| crystal | space group | case | functional | formation energy [eV per atom] | expt. |
|---|---|---|---|---|---|
| orthorhombic PtSi2 | #58 | - | DFT (r2SCAN) | -0.42 | - |
| orthorhombic ScRuP | #62 | - | DFT (r2SCAN) | -1.23 | - |
| Cr3Ir | Pm-3n | no spin | DFT (r2SCAN) | 0.14 | - |
| triclinic CdGe2O5 | #2 | - | DFT (r2SCAN) | -1.69 | - |
| Hf2Nb2C3 | R-3m | - | DFT (r2SCAN) | -0.86 | - |
| orthorhombic Na2MgBr2Cl2 | #55 | - | r²SCAN+rVV10 | -1.95 | - |
| cubic Y4Pd12P | #229 | - | DFT (r2SCAN) | -0.93 | - |
| hexagonal Zn2Mn3O8 | #186 | - | hybrid DFT (HSE06) | -1.63 | - |
| tetragonal CeZrIn6 | #123 | - | r²SCAN+rVV10 | -0.45 | - |
| monoclinic DyNi3As2 | #12 | - | DFT (r2SCAN) | -0.77 | - |
| chalcopyrite zinc silicon diarsenide | - | - | r²SCANh | -0.30 | formation enthalpy = -0.241 eV/atom |
| Cu2SnTe3 | Imm2 | - | DFT (r2SCAN) | -0.17 | Cu2SnTe3 (phase not stated): formation enthalpy = -118.7 kJ/mol (298 K, EMF) |